DFT results

| formula | symmetry | case | functional | remark | result |
|---|---|---|---|---|---|
| Co6Si2B | P-62m | (10-10) surface, ending in Co over Si | DFT (r2SCAN) | - | outward displacement of the outermost Co atoms relative to the slab centre -0.15 Å |
| C$_{2}$H$_{16}$N$_{4}$O$_{18}$P$_{2}$U$_{2}$(01-1) surface | P-1 | top layer O, then OHN, from the bulk band edges | r²SCAN+rVV10 | - | electron affinity 5.03 eV |
| Sc$_{6}$AsO$_{12}$(21-34) surface | R-3 | top layer ScO$_{3}$, then Sc$_{4}$AsO$_{6}$ | DFT (r2SCAN) | - | surface energy 0.96 J m-2 |
| Ga$_{2}$GeTe(001) surface | I-42d | top layer half a layer of Ga, then GeTe, from the bulk band edges | hybrid DFT (HSE06) | - | electron affinity 3.59 eV |
| monoclinic HfO2 | P21/c | Ca on Hf's site next to W on Hf's site | DFT (r2SCAN) | - | metastable (0/+1) defect level above the top of the valence band -0.09 eV |
| intermetallic Zr$_{2}$Pt$_{2}$GaBi(001) surface | I-42d | top layer Zr$_{2}$GaBi, then 2 Pt, from the bulk band edges | hybrid DFT (HSE06) | - | electron affinity 3.13 eV |
| ABW-type LiZnPO$_{4}$·H$_{2}$O(100) surface | - | top layer H (out of H2O), then OH (out of H2O), O, Zn and PO, from the bulk band edges | hybrid DFT (HSE06) | - | electron affinity 1.99 eV |
| lanthanum lutetium oxide | Pnma | zirconium substituting for lanthanum (Zr$_\text{La}$) | r²SCAN with HSE06 band edges | - | E$_{ZPL}$ (hole capture, initial charge 0) 4.79 eV; lattice relaxation energy for hole capture by the 0 charge state 1.15 eV; mean phonon energy ħω for hole capture at q = 0 55 meV; lower bound on the electron–phonon coupling strength (Huang–Rhys S) for hole capture at defect charge 0 20.7; classical barrier ΔE$_{b}$ for non-radiative hole capture in the 0 charge state 2.88 eV; photoluminescence peak energy for radiative recombination of a valence-band hole with the defect in charge state 0 3.64 eV |
| cristobalite-type BPO4 | I-4 | - | DFT (r2SCAN) | - | theoretical min. direct gap 8.47 eV |
| SrSiN$_{2}$ | P2$_{1}$/c | self-localized hole | DFT (r2SCAN) | - | trapping energy 0.05 eV; energy level above the valence band maximum 0.68 eV; strain energy of the distorted lattice 0.63 eV |
| cobalt nickel silicide (CoNi$_{3}$Si$_{4}$) | P2$_{1}$/m | dilute Sb impurity | DFT (r2SCAN) | it replaces Si; with a chemical potential of -0.31 eV for the replaced atom | impurity solution energy relative to its pure element 1.22 eV |
| Ba4Sn3O10 | Cmce | (001) surface, ending in half a plane of O over O, from the bulk band edges | DFT (r2SCAN) | - | electron affinity 2.74 eV |
| monoclinic zirconium(IV) oxide | - | magnesium substituting for zirconium (Mg$_\text{Zr}$) | hybrid DFT (HSE06) | the host may rearrange around Mg_Zr(+2); the host may rearrange around Mg_Zr(+1) | (+1/+2) defect level above the top of the valence band 0.23 eV; (+1/+2) defect level below the bottom of the conduction band 4.98 eV |
| ε-iron monosilicide | - | dilute Sb impurity | DFT (r2SCAN) | it replaces Si | dissolution energy at saturation 2.22 eV; relaxation volume ΔV$_{rel}$ 10.1 Å³ per solute atom |
| manganese tantalum sulfide (MnTaS$_{4}$) | P2/m | - | r²SCAN+rVV10 | - | N(E$_{F}$) including spin-orbit coupling 0.29 per eV per atom; E$_{coh}$ (SOC) 4.91 eV/atom |
| MgSiO3 | Pbca | Mg on Si's site, site 8c at 0.2 0.03 0.84 | r²SCAN with HSE06 band edges | - | PL FWHM (300 K, electron capture, initial charge -1) 0.77 eV |